| formula | symmetry | system | theory | remark | result | measured |
|---|---|---|---|---|---|---|
| SrLa2 | #139 | (110) slab, t_film = 5.3 Å | AM05 | - | vacuum work function 1.59 eV | - |
| BaYPt2P2 | #164 | (11-20) slab, t_film = 6.2 Å | v2-sregTM | - | calculated E_g 0.00 eV | - |
| NaBaAgSnSe4 | #82 | (100) slab, t_film = 3.7 Å | mBEEF | - | EA 3.97 eV | - |
| titanium disilicide (TiSi2) | #153 | Zn substitutional on Si, 1 in every 18 substituted | r2SCAN+SOC | - | electronic density of states near the Fermi level (within about 0.4 eV) 0.461 states/eV per atom | - |
| TiGeTe4 | - | atomically thin sheet | HSE | - | EA 3.93 eV | - |
| Nb2MoGa2 | P4/mbm | - | SevenNet-0 (machine-learned potential) | - | G_Hill 23.77 GPa; Hill Young's modulus E_H 68.17 GPa; C11 188.5 GPa; C12 186.4 GPa; C13 145.7 GPa; C33 213.2 GPa | - |
| InGa5Al2N8 | #115 | O substitutional on N (next to 1 Al and 3 Ga), 1 in every 16 substituted | HSE | doubtful | ΔE_sub -0.60 eV | - |
| RbY2TlS4 | #187 | (11-20) slab, t_film = 6.0 Å | HSE | - | calculated minimum direct band gap 2.838 eV | - |
| VWMoRu | F-43m | (110) surface, 4.3 Å film | HSE | - | electronic density of states near the Fermi level (within about 0.2 eV) 0.621 states/eV per atom | - |
| NbCrGaC | P63mc | (11-20) surface, 4.5 Å film | r²SCAN | - | surface energy γ 2.37 J/m² | - |
| Y2Sc3AlN6 | C2 | neutral Al vacancy, 48-atom cell | r2SCAN+D3(BJ) | doubtful: the moment doesn't fit the electron count, so bands are partly filled on this k-mesh | net spin magnetization integrated over the cell 1.296 Bohr magnetons; maximum spin magnetic moment on a single atom 0.346 Bohr magnetons | - |
| zircon-type ZrSiO4 | - | W substitutional on Si, 1 in every 6 substituted | r²SCAN | - | net spin magnetization integrated over the cell 2 Bohr magnetons; maximum spin magnetic moment on a single atom 1.331 Bohr magnetons | - |
| Na3AsSe3 | #161 | Sn substitutional on As, 1 in every 4 substituted | mBJ | - | net spin magnetization integrated over the cell 1 Bohr magnetons; maximum spin magnetic moment on a single atom 0.319 Bohr magnetons | - |
| antifluorite dilithium oxide | - | (110) slab, t_film = 14.6 Å | GGA-PBEsol | - | ionisation energy 4.93 eV | - |
| La4SnSbSe2 | #10 | neutral antisite Sb on the Se sublattice (site 2 of 2), supercell size: 32 atoms | r²SCAN | - | electronic density of states near the Fermi level (within about 0.4 eV) 0.295 states/eV per atom | - |
| ceria (ceric oxide) | #225 | (111) slab, t_film = 6.2 Å | r2SCAN+SOC | - | EA 4.47 eV | CeO2 (Fm-3m): electron affinity 4 eV (from conduction band minimum versus vacuum) |
| Ta8Ru | #139 | (110) slab, t_film = 6.9 Å | HSE | - | vacuum work function 4.99 eV | - |
| Mg3Y3PdCuAl | #143 | neutral interstitial O atom, supercell size: 27 atoms | GGA-PBEsol | - | electronic density of states near the Fermi level (within about 0.4 eV) 0.671 states/eV per atom | - |
| Ti2Co2Pd | P4/mbm | (100) surface, 10.1 Å film | GGA-PBEsol | - | surface energy γ 2.39 J/m² | - |
| Zr2RuGa3 | #194 | - | r²SCAN | - | lattice parameter a 5.243 Å; c lattice constant 8.408 Å; ρ_calc 8.175 g/cm3; mean nearest-neighbour (NN) spacing 2.723 Å; shortest interatomic distance 2.598 Å | - |
| La3InO3 | C2/m | neutral La vacancy (site 1 of 3), 28-atom cell | r²SCAN | - | mean radial displacement of the defect's first coordination shell (positive outward) 0.535 Å; maximum host-atom displacement 0.916 Å | - |
| Bi4S3OTe2 | #21 | - | r²SCAN | doubtful: the cell and its end members may not have kept one structure | mixing enthalpy with respect to I4/mmm Bi2O2Te and I4/mmm Bi2S2Te 75.80 meV/atom | - |
| NbNiAs | Pnma | (001) surface, 14.4 Å film | BLYP | - | vacuum work function 3.48 eV | - |
| BaAgSb | #109 | - | r²SCAN | - | formation energy -0.89 eV atom⁻¹ | - |
| Nb3Ru4Cu | #139 | (100) slab, t_film = 6.6 Å | r²SCAN | - | electronic density of states near the Fermi level (within about 0.2 eV) 0.940 states/eV per atom | - |
| TbB6 | Pm-3m | - | GGA-PBEsol | doubtful | electronic density of states near the Fermi level (within about 0.2 eV) 1.204 states/eV per atom | - |
| In3NSb2 | #119 | neutral N vacancy defect, supercell size: 30 atoms | GGA-PBEsol | - | electronic density of states near the Fermi level (within about 0.4 eV) 0.302 states/eV per atom | - |
| PtNi2Cu3 | Cm | (010) surface, 6.5 Å film | vdW-DF-C09 | - | electronic density of states near the Fermi level (within about 0.2 eV) 1.068 states/eV per atom; spin polarisation near the Fermi level -46.79 %; maximum spin magnetic moment on a single atom 0.528 Bohr magnetons | - |
| WVS4 | #187 | Ta substitutional on vanadium, 1 in every 4 substituted | GGA-PBEsol | - | electronic density of states near the Fermi level (within about 0.4 eV) 0.304 states/eV per atom; spin polarisation near the Fermi level -15.31 %; net spin magnetization integrated over the cell 2.609 Bohr magnetons; maximum spin magnetic moment on a single atom 0.869 Bohr magnetons | - |
| HPbOI | Pnma | (010) surface, 10.4 Å film | rMS-RPBEl | - | ionisation energy 5.32 eV | - |
| Ag3TaSe2Te2 | Cmm2 | P substituting for Te, 1 in 8 | r²SCAN | - | lattice parameter a 8.661 Å; length of lattice vector b 9.151 Å; c lattice constant 6.301 Å; doped-site bond distance d_avg, averaged over the 4 nearest neighbours 2.433 Å; relative change in mean atomic volume -1.618 % | - |
| In5AlP3Sb3 | #8 | Bi substitutional on Sb (next to 4 In), 1 in every 9 substituted | GGA-PBEsol | - | ΔE_sub 0.41 eV | - |